DFT results

[LDA] SrSnS2 in R-3m, #166 (remark: doubtful: it includes the strain energy of another functional's geometry): formation energy per atom = -1.4 eV per atom
[PBEsol] Rh2AgCu3 in P4/mmm, #123: K_0 = 186 GPa